Calculated properties

When Co$_{2}$Fe$_{4}$TeSe$_{5}$ (#6) (element: Fe) is calculated with r2SCAN, calibrated, the ⁵⁷Fe isomer shift is 0.46 mm/s.